Compound, Space group, Case, Theory, Remark, Result
Gd-substituted wurtzite AlN (16.7% cation-site substitution), -, "(0001)-oriented film at -3% biaxial strain, single Al40Gd8N48 special quasirandom structure", GGA-PBEsol, not checked against measurements, longitudinal sound speed along c at open circuit 8.57 km/s
the gas-phase dissociation FeO⁺ → Fe⁺ + O, -, -, ωB97M-V//ωB97X-D3(BJ), not checked against measurements; the double hybrid and the other functionals disagree; a ground state's spin is unsure, dissociation energy at 0 K 3.22 eV
"Mo(110), with half a layer of O in threefold hollows (2×1)", -, "one impact of a neutral 25 eV Ar atom, perpendicular impact on a slab at 0 K, lateral offsets of 0.72 Å from O lying 1.1 Å above the uppermost host atom and 0.97 Å from Mo lying 0.1 Å below it, depth positive below that atom", r²SCAN molecular dynamics, "one trajectory, not a mean", gain in potential energy (at 311.5 fs) 6.99 eV
amorphous InGaZnO4 cooled from the melt at 270 K/ps, -, "Zn atom (bonded to 4 O; to 5 O without the defect; 2.42 Å from the defect) at an O vacancy (charge +2; the missing O was bonded to 1 In, 2 Ga and 1 Zn; nearest metals Ga at 2.1 Å, In at 2.2 Å, Ga at 2.3 Å, Zn at 2.4 Å and Ga at 3.6 Å)", LAK on r²SCAN geometries, such values missed their lab check; a learned potential made the glass, quadrupole coupling C_Q of ⁶⁷Zn 18.8 MHz
silicon, -, "N_i defect, N↑ − N↓ equivalent to 1 μB at q = 0 and 0 μB at q = -1, higher-lying local minimum at q = 0", DD-r²SCAN, -, transition level above valence band (0/-1) 0.35 eV; transition level below conduction band (0/-1) 0.79 eV
transition state of the gas-phase ligand exchange Co(CH2CHCH2)(CO)3 + SiH3N(CH3)2 → Co(N(CH3)2)(CO)3 + SiH3CH2CHCH2, -, on the singlet surface, ωB97X-D3(BJ), -, magnitude of the imaginary frequency 253 cm-1; total Hirshfeld charge on the first reactant's atoms 0.12 e
aqueous [Ru(C3H6NO2)(H2O)4]²⁺, -, "octahedral, doublet, ligand bound by 1 amine N and 1 carboxyl O; ligand, in any protonation state: L-alaninate", B3LYP-D4/C-PCM with no outer waters, -, highest harmonic wavenumber 3794 cm-1
β-gallium(III) oxide, C2/m, "V_Ga–H_i complex, charge -1, spin 1/2, on the Ga site with 4 O at a mean 1.84 Å, about Cs symmetry, nucleus: Ga with 4 O at 1.83 to 1.87 Å, 3.24 Å from the atom with the most spin, mean of 2 alike", r²SCAN on HSE06 geometries, the isotropic part lacks core polarization; in a test radical the isotropic part was over 25% off the all-electron value, isotropic ⁶⁹Ga hyperfine coupling a -3.54 MHz; axial ⁶⁹Ga hyperfine coupling b (A∥ = a + 2b) 0.41 MHz
Cu2Al3, P-3m1, 0.2 at.% Al-rich, r²SCAN + dilute-defect thermodynamics, this method missed its lab check on diffusion in compounds; a lower path may exist, "effective activation energy at 300 °C of diffusion by the Cu vacancy, formation plus migration (in the basal plane) 1.95 eV; effective activation energy at 300 °C of diffusion by the Al antisite-vacancy pair, formation plus migration (in the basal plane) 2.25 eV; effective activation energy at 300 °C of diffusion by the Cu antisite-vacancy pair, formation plus migration (in the basal plane) 1.94 eV; effective activation energy at 300 °C of diffusion by the divacancy, formation plus migration (in the basal plane) 1.45 eV"
5-atom Mo cluster on α-cristobalite SiO2(101) at 4.9 F nm⁻², -, "most stable cluster geometry obtained, surface reaction not included", GGA-PBEsol, "the same calculation in r2SCAN+rVV10 missed its lab check; rests on an intact structure that is metastable against reacting with the surface; a cluster changed between flat and heaped in this method; the flat form may be barely stable, or a saddle; its magnetic state differs between methods", binding energy per atom against isolated adatoms (positive if bound) 3.82 eV; energy to detach one atom as an isolated adatom 5.18 eV; energy per atom relative to the bulk metal 3.24 eV; binding energy per atom against free atoms (positive if bound) 3.88 eV; energy to split into adsorbed clusters of 3 and 2 atoms 5.87 eV
2H-tungsten diselenide, -, Ga_W defect, r²SCAN+rVV10, this charge state isn't settled, Bader charge of the Ga atom (defect charge -1) 1.08 e
"fluorinated wurtzite ZnO(10-10), with 11.9 F per nm²", -, "ligand transfer F* + SiBr4 → Br* + SiFBr3, which hands Br to a top Zn atom (originally bonded to 4 F and 1 O), 1.34 nm² cell", r²SCAN+rVV10, "this method missed its lab check on barriers; the surface is metastable, as it has a lower form", "activation barrier (from the adsorbed state) 0.38 eV; transition-state energy (relative to the separated reactants) -0.22 eV; reverse barrier (from the adsorbed products) 1.59 eV; overall barrier (largest rise from any state to a later one, desorption included) 0.56 eV"
isolated slab with 5 metal-atom layers built from bulk P21/c ZrO2 in the (111) orientation, -, 49 Å² surface cell with 1 O chemisorbed on each side of the slab in a peroxide configuration, r²SCAN+rVV10, not checked against measurements, "surface energy (mean of both faces, relative to the crystal and free O2 at 0 K) 1.63 J/m2; energy relative to the bulk monoclinic (P21/c) phase and free O2 at 0 K 501.4 meV per cation; energy change from the bare film (per O added as a peroxide, taking up O2, negative if favorable) 0.190 eV; magnitude of the difference between its faces' vacuum levels 0.00 eV; change in ionisation energy from the bare film (from the bulk band edge, mean of both faces) 0.25 eV"
monoclinic hafnia, -, "Na_Hf defect, N↑ − N↓ equivalent to 1 μB at q = -2 and 0 μB at q = -3", DD-r²SCAN, one charge is never the lowest (negative U), mass-weighted displacement ΔQ between the charge states (-2/-3) 3.54 amu^½ Å; largest displacement of an atom between the charge states (-2/-3) 0.25 Å
V_O in a-In-Zn-O (In:Zn = 1:2), -, "sample #6, 156 atoms", HSE06 + transition-state theory with r²SCAN prefactors, a learned potential made the glass; not checked against measurements; the highest saddle's energy is only estimated, "log10 of the defect's diffusivity in cm²/s (at 400 °C, Fermi level at the conduction band minimum, with trapping at charge 0) -10.2"
HZO, Cmmm, Al_Zr defect, r²SCAN with HSE06 band edges + a polaron self-interaction correction, this method missed its lab check on levels, zero phonon line (electron capture at charge 0) 4.31 eV; relaxation energy (electron capture at charge 0) 1.38 eV; mean phonon energy (electron capture at charge 0) 51 meV; lower bound on the Huang Rhys factor (electron capture at charge 0) 26.8; classical barrier to nonradiative capture (electron capture at charge 0) 1.56 eV; emission width at 300 K (electron capture at charge 0) 0.72 eV